Simulation summary

* MgZn2O3 [Cmc21]: r2SCAN bulk modulus 141 GPa